Simulation summary

Al₄Co₄Ni₄Cu₃Ag (Immm) by r2SCAN (remark: doubtful: it includes the strain energy of another functional's geometry) → mixing enthalpy with respect to Pmmm AlCoNiCu and Pmmm AlCoNiAg 5.818 meV/atom
Hf2InTe4 (P2/m), Ti substituting for Hf (site 1 of 2), 1 in 8 by r²SCAN+SOC → density of states within about 0.4 eV of the Fermi energy 0.462 states/eV per atom
Fe₃N₂(001) (Pnma), 11.0 Å thick film by HSE06 → magnetic moment 1.80 μ_B/atom
Fe₂CoNi₄(110) (I4/mmm), 7.0 Å thick film by PBEsol → surface energy per unit area 2.71 J/m2
BiSbSe₃ (Pmn2₁), isolated sheet, 3-layer stack by r²SCAN+D3(BJ) → mean nearest-neighbour (NN) spacing 2.694 Å, thickness t measured between outermost atomic centres 17.49 Å, average layer-to-layer distance 6.097 Å
Ru₂Ni₂Cu₃ (R3m) by r2SCAN → lowest zone-center optical phonon frequency (negative if imaginary) 52.62 cm^-1
Li₂PbGeS₃Se(010) (Cm), 9.2 Å thick film by PBEsol → mean nearest-neighbour (NN) spacing 2.361 Å, separation of the film's two opposite outermost atomic planes 8.116 Å, shortest interatomic distance d_min 2.210 Å
Y5IrZn4 (P4/mmm), (110) surface, 9.9 Å film by PBEsol → surface energy per unit area 1.20 J/m2
CaZrIr₄Si₄ (P4/mmm), Pt_Ir defect, 1 in every 12 substituted by r²SCAN+SOC → density of states within about 0.4 eV of the Fermi energy 0.287 states/eV per atom
InGa4P2As3 (I-4m2), Pb substituting for Ga (next to 4 As), 1 in 20 by r²SCAN+rVV10 → theoretical max. energy gap near EF 0.850 eV, theoretical E_gap (HOMO-LUMO) 0.000 eV
Cu₃Sn(112̄0) (P6₃/mmc), 13.7 Å thick film by r²SCAN+SOC → workfunction 4.51 eV
Y₂Pt(001) (Pnma), 8.7 Å thick film by r²SCAN+D3(BJ)-ATM → workfunction 2.78 eV
Ag₂Te₂Se(100) (C2/m), 3.5 Å thick film by PBEsol → workfunction 5.00 eV
MgPt₃O₆ (Cmmm), Sc_Mg defect, 1 in every 4 substituted by r²SCAN+rVV10 → substitution energy E_sub -1.92 eV
Ti₆RhCu (Fmmm) by r2SCAN → lattice constant a 6.057 Å, unit-cell parameter b 6.059 Å, unit-cell edge length c 13.69 Å
Pd₂Si(110) (Fm3̄m), 12.0 Å thick film by vdW-DF3-opt2 → workfunction 5.06 eV; vs experimental value: Pd2Si (P-62m): work function = 5.1 eV
Mn₂FeInN (P4/mmm), Fe_In× defect, cell size N_atoms = 30 by r2SCAN → density of states within about 0.4 eV of the Fermi energy 0.463 states/eV per atom, spin polarization near EF -38.54 %, total spin magnetic moment of the cell 57.26 Bohr magnetons, maximum site-projected spin moment 3.320 Bohr magnetons
Co2GaGe2 (P-3m1), (0001) surface, 18.9 Å film by rMS-RPBEl → workfunction 4.61 eV
Ga₂AlP₂Sb(010) (Cm), 4.0 Å thick film by HSE06 → theoretical bandgap energy 2.43 eV
halite (NaCl), (001) surface plane, 8.4 Å thick film by r2SCAN → electron affinity χ 1.11 eV; vs experimental value: NaCl (Fm-3m): electron affinity = 0.5 eV
Ba₈Pd₃Cu (R3̄m), V_Ba× defect (next to 3 Pd), cell size N_atoms = 24 by r2SCAN → mean radial displacement of the defect's first coordination shell (positive outward) 0.055 Å, maximum host-atom displacement 0.103 Å
Sr₂CuO₂ClI(100) (I4mm), 5.9 Å thick film by HSE06 → theoretical bandgap energy 0.00 eV
SnS₂ (Fd3̄m), Au_Sn defect, doped with 12.5% gold by AM05 → theoretical max. energy gap near EF 0.396 eV, theoretical E_gap (HOMO-LUMO) 0.000 eV; vs experimental value: SnS2 (P-3m1): band gap = 2.1 eV (n-type)
WTiO₄(001) (P2₁), 15.2 Å thick film by r²SCAN+rVV10 → surface energy per unit area 1.95 J/m2